Simulation summary

Compound, Case, Theory, Largest F-Ti-F angle [degrees]
gaseous TiF4(AsH3), name: (arsine)tetrafluorotitanium, ωB97X-D3(BJ), 117